Computed values

DFT (PBEsol) gives MgZr2ON2 (I4/mmm) a phonon contribution to the resistivity at room temperature along the best-conducting axis of 11.46 μΩ·cm, a resistivity anisotropy ρ$_{max}$/ρ$_{min}$ of 42.92 and a ρ(300 K) for 8 nm × 8 nm wire of 21.2 μΩ·cm.
DFT (PBEsol) gives RhAuBi4 (P4/mmm) a phonon contribution to the resistivity at room temperature along the best-conducting axis of 12.41 μΩ·cm, a resistivity anisotropy ρ$_{max}$/ρ$_{min}$ of 1.01, a phonon-limited electrical resistivity at 77 K from the Ziman formula of 2.65 μΩ·cm, a phonon-limited temperature coefficient of resistivity α (300 K) of 0.343 % per K, an electron mean free time in the Drude model at room temperature of 14.1 fs and a ħω_p (PBEsol) of 5.28 eV.
DFT (r2SCAN) predicts that CaPd2P2 (I4/mmm) has a phonon contribution to the resistivity at room temperature along the best-conducting axis of 11.78 μΩ·cm.
DFT (r2SCAN) gives HfH (P4$_2$/mmc, #131) a phonon contribution to the resistivity at room temperature along the best-conducting axis of 12.80 μΩ·cm.
DFT (r2SCAN) predicts that HfSiSe (P4/nmm, #129) has a phonon contribution to the resistivity at room temperature along the best-conducting axis of 10.27 μΩ·cm, a resistivity anisotropy ρ$_{max}$/ρ$_{min}$ of 10.76, a r2SCAN electron-phonon resistivity at 77 K in the Ziman approximation of 1.93 μΩ·cm, a phonon-limited (1/ρ)(dρ/dT) at room temperature from r2SCAN of 0.39 % per K, a Drude momentum relaxation time at room temperature calculated with r²SCAN of 26.9 fs and an intraband plasma energy at the r2SCAN level of 3.51 eV.
DFT (PBEsol) predicts that PtCaGe (I4$_1$md, #109) has a phonon contribution to the resistivity at room temperature along the best-conducting axis of 80.37 μΩ·cm, a resistivity anisotropy ρ$_{max}$/ρ$_{min}$ of 1.14, a phonon-limited electrical resistivity at 77 K from the Ziman formula of 17.24 μΩ·cm, a phonon-limited temperature coefficient of resistivity α (300 K) of 0.35 % per K, an electron mean free time in the Drude model at room temperature of 6.1 fs and a ħω_p (PBEsol) of 3.09 eV.
DFT (PBEsol) predicts that Rh$_2$SrB$_2$ (I4/mmm, #139) has a phonon contribution to the resistivity at room temperature along the best-conducting axis of 18.26 μΩ·cm, a resistivity anisotropy ρ$_{max}$/ρ$_{min}$ of 2.42, a phonon-limited electrical resistivity at 77 K from the Ziman formula of 2.41 μΩ·cm, a phonon-limited temperature coefficient of resistivity α (300 K) of 0.43 % per K, an electron mean free time in the Drude model at room temperature of 34.8 fs and a ħω_p (PBEsol) of 2.49 eV.
DFT (PBEsol) gives CuSe (F-43m) a phonon contribution to the resistivity at room temperature along the best-conducting axis of 19.41 μΩ·cm, a resistivity anisotropy ρ$_{max}$/ρ$_{min}$ of 1.00, a phonon-limited electrical resistivity at 77 K from the Ziman formula of 3.88 μΩ·cm, a phonon-limited temperature coefficient of resistivity α (300 K) of 0.35 % per K, an electron mean free time in the Drude model at room temperature of 7.2 fs and a ħω_p (PBEsol) of 5.91 eV.
DFT (PBEsol) gives ThGeS (I4/mmm, #139) a phonon contribution to the resistivity at room temperature along the best-conducting axis of 13.87 μΩ·cm, a resistivity anisotropy ρ$_{max}$/ρ$_{min}$ of 9.97, a phonon-limited electrical resistivity at 77 K from the Ziman formula of 3.52 μΩ·cm, a phonon-limited temperature coefficient of resistivity α (300 K) of 0.35 % per K, an electron mean free time in the Drude model at room temperature of 11.1 fs and a ħω_p (PBEsol) of 4.72 eV.
DFT (PBEsol) gives OsB (P-6m2) a phonon contribution to the resistivity at room temperature along the best-conducting axis of 6.36 μΩ·cm, a resistivity anisotropy ρ$_{max}$/ρ$_{min}$ of 1.94 and a ρ(300 K) for 8 nm × 8 nm wire of 13.3 μΩ·cm.
DFT (r2SCAN) predicts that ScAlGe (Cmcm) has a phonon contribution to the resistivity at room temperature along the best-conducting axis of 16.03 μΩ·cm, a resistivity anisotropy ρ$_{max}$/ρ$_{min}$ of 1.89, a r2SCAN electron-phonon resistivity at 77 K in the Ziman approximation of 2.41 μΩ·cm, a phonon-limited (1/ρ)(dρ/dT) at room temperature from r2SCAN of 0.381 % per K, a Drude momentum relaxation time at room temperature calculated with r²SCAN of 14.3 fs and an intraband plasma energy at the r2SCAN level of 4.07 eV.
DFT (r2SCAN) gives CrB-type TiB a phonon contribution to the resistivity at room temperature along the best-conducting axis of 8.86 μΩ·cm, a resistivity anisotropy ρ$_{max}$/ρ$_{min}$ of 2.85, a r2SCAN electron-phonon resistivity at 77 K in the Ziman approximation of 0.66 μΩ·cm, a phonon-limited (1/ρ)(dρ/dT) at room temperature from r2SCAN of 0.472 % per K, a Drude momentum relaxation time at room temperature calculated with r²SCAN of 14.7 fs and an intraband plasma energy at the r2SCAN level of 4.72 eV.
DFT (PBEsol) gives MnMo$_7$ (Im$\bar{3}$m, #229) a phonon contribution to the resistivity at room temperature along the best-conducting axis of 9.74 μΩ·cm, a mean spin polarisation of the phonon-limited current of -52 %, a magnitude of the average transport spin polarization (electron–phonon scattering only) of 52 % and a phonon-limited current spin polarization P, maximized over direction of 52 %.
DFT (PBEsol) predicts that SrLaOs2N4 (P4/mmm) has a phonon contribution to the resistivity at room temperature along the best-conducting axis of 6.68 μΩ·cm, a resistivity anisotropy ρ$_{max}$/ρ$_{min}$ of 5.56, a phonon-limited electrical resistivity at 77 K from the Ziman formula of 1.22 μΩ·cm, a phonon-limited temperature coefficient of resistivity α (300 K) of 0.426 % per K, an electron mean free time in the Drude model at room temperature of 13.7 fs and a ħω_p (PBEsol) of 6.23 eV.
DFT (r2SCAN) predicts that Mg$_4$SrGe (Cmcm, #63) has a phonon contribution to the resistivity at room temperature along the best-conducting axis of 10.84 μΩ·cm, a resistivity anisotropy ρ$_{max}$/ρ$_{min}$ of 17.02, a r2SCAN electron-phonon resistivity at 77 K in the Ziman approximation of 2.77 μΩ·cm, a phonon-limited (1/ρ)(dρ/dT) at room temperature from r2SCAN of 0.367 % per K, a Drude momentum relaxation time at room temperature calculated with r²SCAN of 18.9 fs and an intraband plasma energy at the r2SCAN level of 3.74 eV.
DFT (r2SCAN) predicts that MoNbTiB$_2$ (Pmc2$_1$, #26) has a phonon contribution to the resistivity at room temperature along the best-conducting axis of 6.52 μΩ·cm, a resistivity anisotropy ρ$_{max}$/ρ$_{min}$ of 2.52, a r2SCAN electron-phonon resistivity at 77 K in the Ziman approximation of 0.61 μΩ·cm, a phonon-limited (1/ρ)(dρ/dT) at room temperature from r2SCAN of 0.45 % per K, a Drude momentum relaxation time at room temperature calculated with r²SCAN of 28.7 fs and an intraband plasma energy at the r2SCAN level of 4.01 eV.